Crystal  Symmetry  Case  Theory  Remark  Result
amorphous In-Ga oxide (In:Ga = 1:5)  -  O atom (neighbours Ga at 1.86 Å (which has 4 O), Ga at 1.87 Å (5 O), In at 2.05 Å (5 O); 3.35 Å from the defect) at an O vacancy (charge 0; the missing O was bonded to 1 In and 2 Ga; nearest metals Ga at 1.3 Å, Ga at 1.4 Å, In at 2.6 Å, Ga at 3.3 Å and In at 3.7 Å)  r²SCAN ΔSCF  not checked against measurements; a learned potential made the glass  core-electron binding energy shift ΔCEBE of O 1s from the O mean in the defect-free film 0.19 eV
individual Al ad-atom on Al(111) whose topmost layer has one in four atoms replaced by Ni  -  -  DFT-PBEsol  the same calculation in r2SCAN+rVV10 missed its lab check on metal adatoms; the adatom is metastable, as it's lower once it enters or rearranges the surface; the adatom is partly embedded, or the surface buckles under it; the clean slab's structure differs between functionals; the added element's arrangement is assumed  ΔE_ads from the free atom (negative = exothermic) -4.353 eV
titanium cluster (n = 4) on a bare monoclinic-phase HfO2(-111) substrate  -  unreacted with the surface  r²SCAN+rVV10  this method missed its lab check  relative energy of the upright or heaped isomer with respect to the flat-lying isomer 0.51 eV
amorphous In-Ga-Zn oxide (In:Ga:Zn = 1:3:2)  -  Ga atom (bonded to 5 O; to 4 O without the defect; 3.33 Å from the defect) at an O vacancy (charge 0; the missing O was bonded to 1 In and 2 Ga; nearest metals Ga at 1.8 Å, In at 1.8 Å, Ga at 2.8 Å, Ga at 3.3 Å and Zn at 3.3 Å)  DFT-r2SCAN  such values missed their lab check; a learned potential made the glass  ⁷¹Ga quadrupolar coupling constant C_Q -12.1 MHz; asymmetry parameter η of the electric field gradient tensor 0.38
BN  F-43m  Fe on B's site, charge 0, spin 5/2, about Td symmetry, nucleus: B with 4 N at 1.56 Å, 3.61 Å from the atom with the most spin, mean of 6 alike  DFT-HSE06  in a test radical the isotropic part was over 25% off the all-electron value  smallest-magnitude principal value of the ¹¹B hyperfine tensor -0.54 MHz; principal ¹¹B hyperfine coupling constant with the second-largest absolute value -0.58 MHz; ¹¹B hyperfine tensor eigenvalue of largest magnitude 1.03 MHz; part of the ¹¹B hyperfine constant a_iso due to core-electron spin polarization 0.00 MHz
amorphous SiO2 with an orthorhombic Hf0.5Zr0.5O2(100) overlayer  -  Hf atom (bonded to 6 O at 2.02 to 2.16 Å; 2.4 Å from the defect's centre; 3.9 Å into the orthorhombic Hf0.5Zr0.5O2 from the interface) at an O vacancy (charge +2; 4.5 Å into the orthorhombic Hf0.5Zr0.5O2 from the interface) in a stack  r²SCAN ΔSCF on HSE06 geometries  atoms' shifts narrowly missed their lab check; one small model of the interface; the alloy is an ordered stand-in; includes a wider rearrangement of the stack; the frozen core made Hf's shifts 21% too large in test molecules  Hf 4f binding energy shift with respect to the same atom without the defect 0.36 eV
MFM capacitor at V = 0 (film: Pca21 Hf0.5Zr0.5O2 (001), both electrodes: W (110))  -  8 cation planes thick, ordered alloy, bcc W strained to fit the film, abrupt single-domain model, polarization counted from cubic fluorite, with Hf in place of all the outermost cations at its top interface, at the bottom electrode  RPBE on r²SCAN+rVV10 geometries  the same calculation in r2SCAN+rVV10 missed its lab check; includes any change in the interface's bonding  change in the interfacial barrier E_C − E_F on ferroelectric switching (P away from minus toward the electrode) -0.50 eV
the reaction C6H6* → cyclo[CCHCHCHCHCH]* + H* on Ru/Si-terminated CsCl-type RuSi(110) precovered with 14.4 Si per nm²  -  0.97 nm² cell  r²SCAN+rVV10//rev-vdW-DF2  the same calculation in rev-vdW-DF2 missed its lab check on clean surfaces' barriers; the surface itself rearranges  E_a of the reverse step, with the products adsorbed apart as the reference 1.36 eV
SiO2(101) (α-cristobalite, 4.9 single silanols/nm²)  -  band of the antisymmetric Si-O stretch of O bonded to two Si (one mode per cell) at the reacting site before the step O-SiMe3* + ZrCp(NMe2)3 → O-Zr(C5H5)(NMe2)2* + SiMe3(NMe2) (earlier: SiMe3(NMe2) binds at O-H and loses NMe2 as HNMe2), cell covering 1.6 square nanometres  r²SCAN+rVV10  such values missed their lab check in r2SCAN+rVV10  harmonic frequency 1084 cm-1; harmonic vibrational frequency upon H-to-D isotopic substitution 1084 cm-1
wurtzite ZnO  P63mc  In on Zn's site next to a vacancy of O, net spin 0 μB at charge +3 and 1 μB at charge +2, in a metastable form at charge +2  DFT-r2SCAN  one charge is never the lowest (negative U); the pair isn't bound at some charges; one vibration describes it poorly; one charge would lose its carrier to a band; such values missed their lab check  S_HR in charge state +3, from the geometry of charge state +2 50; effective phonon energy ħΩ in charge state +3, along the +3/+2 configuration coordinate 17 meV; effective phonon energy ħΩ in charge state +2, along the +3/+2 configuration coordinate 13 meV
5-layer InSe stack in AbbA BccB AbbA BccB AbbA stacking order  -  stacking listed bottom to top, anions in uppercase  optB86b-vdW  not checked against measurements; sensitive to the choice of valence shells  interlayer adhesion energy per interface 18.84 meV/Å^2
the reaction Mo(N(CH3)2)2* → Mo(N(CH3)2)* + N(CH3)2* on Mo/Si-terminated tetragonal MoSi2(110)  -  -  harmonic transition-state theory on RPBE//rev-vdW-DF2  -  log10 of the rate constant of the forward reaction in s⁻¹ at 200 °C -3.3; log10 of the rate constant of the forward reaction in s⁻¹ at 300 °C -0.5; log10 of the rate constant of the forward reaction in s⁻¹ at 400 °C 1.5; 300 °C reverse rate constant per site at unit coverages, log10(k/s⁻¹) 1.1
*N2O → *N2 + *O on Ru(0001) predosed with chlorine to 5.9 atoms nm⁻²  -  1.02 nm² of surface per periodic cell  harmonic transition-state theory on rev-vdW-DF2  this method missed its lab check on clean surfaces' barriers; the saddle is mainly another motion than the bond's breaking  log10 of the rate constant of the forward reaction in s⁻¹ at 200 °C 4.6; log10 of the rate constant of the forward reaction in s⁻¹ at 300 °C 5.9; log10 of the rate constant of the forward reaction in s⁻¹ at 400 °C 6.8; 300 °C reverse rate constant per site at unit coverages, log10(k/s⁻¹) -19.3; log10 of the reactive sticking probability at 300 °C, assuming no blocking by the layer -3.6
rhombohedral perovskite LaAlO3  -  Hf-N pair (Hf_Al–N_O), lowest formation energy configuration for each q  DFT-HSE06  rough, as the host's stress is far from linear; not checked against measurements  pressure dependence of the (+2/0) level above E_V, d(E_T − E_V)/dP -3 meV/GPa; pressure coefficient of E_C − ε(+2/0) -6 meV/GPa
a regular Si-O bond near the interface of HfSiO4 on Si(001)  -  0.1 Å into the Si from interface 1, the upper (001) face of Si against HfSiO4, total charge 0, reaction: Si-O + HF → Si-F + H-O  RPBE  one path at one site in one model; the end is hardly a minimum; not checked against measurements  ΔE = E_final − E_initial 1.67 eV
HfZrO4  Pc  La on Hf's site next to Ta on Hf's site, an ordered alloy, in its lowest form at each charge  DD-r²SCAN  the spin is unsure; its two charges lie on unlike sites or axes; not checked against measurements  (1−/2−) thermodynamic transition level above the valence band edge 5.65 eV; pressure dependence of the (-1/-2) level above E_V, d(E_T − E_V)/dP 4 meV/GPa; pressure coefficient of E_C − ε(-1/-2) 10 meV/GPa